Simulation summary

Within GGA-PBE, orthorhombic perovskite BaTiO₃ (uniaxial strain ε = +1.5% along [100]) is found to have an effective mass of electrons of 0.84 m_0. Measurements on unstrained BaTiO3 (phase not stated) find an electron mass of 10 m_e (smallest effective mass, slightly oxygen-deficient).

In2Ga2AlP5 (R3m) (at 1.5 GPa) was studied in SCAN, where its effective mass of electrons equals 0.13 m_0.

Within GGA-PBEsol, Ga₅Al₃N₈ (P3m1) (uniaxial strain ε = -1% along [11̄00]) is found to have an effective mass of electrons of 0.23 m_0.

CuGaAsCl (I2₁2₁2₁) (under biaxial strain of -2.4% in the (100) plane, other dimensions fixed) was studied in GGA-PBE, where its effective mass of electrons equals 0.09 m_0.

Within rSCAN, TeMoO₆ (P4mm) is found to have an effective mass of electrons of 0.33 m_0.

Within r²SCAN+D3(BJ), Zn₂GeSiN₄ (Pc) is found to have an effective mass of electrons of 0.27 m_0.

Within MS2, WMo3S4Te4 (Pm) (+3% biaxial strain in the (001) plane) is found to have an effective mass of electrons of 0.70 m_0.

Within GGA-PBEsol, Pb₃CdSe₄ (C2/m) (+1.5% isotropic strain within the (100) plane) is found to have an effective mass of electrons of 0.19 m_0.

Within vdW-DF-C09, Na₂BiNbO₆ (R3) is found to have an effective mass of electrons of 0.74 m_0.

SnZnS₂ (Cm) was studied in PBE+D3(BJ), where its effective mass of electrons equals 0.26 m_0.

gamma-GaSe (R3m) was studied in MS2 (remark: doubtful), where its effective mass of electrons equals 0.13 m_0. Experiment gives GaSe (phase not stated) an electron mass of 0.3 m_e (along c, direct-gap conduction band minimum).

Within GGA-PBEsol, Sn₃Ge₃N₈ (Pm) is found to have an effective mass of electrons of 0.14 m_0.

MgCdHF₃ (Cmcm) (+0.5% isotropic strain within the (001) plane) was studied in GGA-PBEsol, where its effective mass of electrons equals 1.03 m_0.

Ge₂SeTe (Pmn2₁) (+1.12% shear deformation between [001] and [010]) was studied in LDA, where its effective mass of electrons equals 0.32 m_0.

Y₃Sc₂GaN₆ (P3m1) was studied in GGA-PBEsol, where its effective mass of electrons equals 0.27 m_0.

Within GGA-PBEsol, Mg₃Hg₃Zn₂Se₈ (Cmm2) is found to have an effective mass of electrons of 0.07 m_0.

Within GGA-PBEsol, MgHgBe3S5 (R3m) is found to have an effective mass of electrons of 0.33 m_0.

SnGeSe₂ (Pmc2₁) was studied in LDA (remark: doubtful: the k-points may have missed a band edge, or a crossing of bands), where its effective mass of electrons equals 0.24 m_0.

Cd2SnGeO6 (R3) (-0.5% biaxial strain in the (0001) plane) was studied in GGA-PBE, where its effective mass of electrons equals 0.14 m_0.

Within r²SCAN, GeSi₉ (I4̄) (remark: doubtful) is found to have an effective mass of electrons of 0.26 m_0.

Within r²SCAN, Ba₃B₂As₄ (P2₁2₁2₁) (under an applied pressure of 2 GPa) is found to have an effective mass of electrons of 0.70 m_0.

Within LDA, Mg₂ZnO₃ (P3̄m1) (uniaxial strain ε = +1.6% along [11̄00]) is found to have an effective mass of electrons of 0.30 m_0.

Within r²SCAN, Al₂O₃ (Pnnm) is found to have an effective mass of electrons of 0.44 m_0.

Within GGA-PBEsol, Mg₃CdF₈ (Cmmm) is found to have an effective mass of electrons of 0.56 m_0.